crystal, case, method, remark, shift of the vacuum level from the unmodified surface (against the potential deep in the slab) [eV]
"slab of GaN(0001) passivated with OH on ¾ of its uppermost Ga atoms and H2O on the remaining ¼, at an added HF coverage of 7.6 per nm²", in-plane supercell area: 1.05 nm2, HSE06//r2SCAN+rVV10, "a rebuilt layer, which a real surface needn't reach; the polar slab has an unscreened field; the starting surface has a lower form", 0.76
"Br-covered Si(111) at 5.2 Br atoms/nm², starting from the clean (2×2) reconstruction with adatoms and rest atoms", in-plane supercell area: 1.53 nm2, rev-vdW-DF2//r2SCAN+rVV10, "a rebuilt layer, which a real surface needn't reach; r2SCAN+rVV10 missed its lab check on level shifts", 0.46
"Ge(100) 2×1 with each dimer OH-capped on one atom and H-capped on the other, the OH-capped atoms all on the same side of the row, and 1.6 F per nm² substituted for OH", in-plane supercell area: 1.28 nm2, rev-vdW-DF2//r2SCAN+rVV10, r2SCAN+rVV10 missed its lab check on level shifts, 0.52
"4H-SiC(0001), with one H on each top Si atom, after replacing 9.2 H per nm² by I", 0.98 nm² cell, rev-vdW-DF2//r2SCAN+rVV10, "a rebuilt layer, which a real surface needn't reach; on the hexagonally stacked one of this polytype's two terraces; r2SCAN+rVV10 missed its lab check on level shifts", 0.68
"OH-terminated amorphous SiO2 (restructured, HF uptake of 5.5 molecules nm⁻²)", in-plane supercell area: 1.45 nm2, RPBE//r2SCAN+rVV10, "a rebuilt layer, which a real surface needn't reach; one patch of a glass that a learned potential made", 0.62
"fluorinated ZnO(10-10) (wurtzite, rearranged, with F) following O → 2 F substitution at 0.7 sites/nm²", in-plane supercell area: 1.34 nm2, HSE06//r2SCAN+rVV10, -, 0.01
initially clean rutile GeO2(110) with 0.9 O atoms per nm² each replaced by 2 F atoms, in-plane supercell area: 1.07 nm2, rev-vdW-DF2//r2SCAN+rVV10, sensitive to the slab's thickness, 0.23
"fluorinated anatase TiO2(001) slab with 4.7 terminal F nm⁻², in which 3.1 O nm⁻² have been exchanged, each for 2 F", in-plane supercell area: 1.28 nm2, HSE06//r2SCAN+rVV10, "a rebuilt layer, which a real surface needn't reach", 0.27
fluorinated bixbyite Y2O3(111) (3.1 bridging F/nm²) after adsorption of 2.1 HF/nm², in-plane supercell area: 1.94 nm2, rev-vdW-DF2//r2SCAN+rVV10, -, -0.69
initially clean α-Al2O3(0001) slab in which 2.9 oxygen atoms per nm² have each been exchanged for 2 Br, in-plane supercell area: 1.37 nm2, r2SCAN+rVV10, "a rebuilt layer, which a real surface needn't reach", 1.96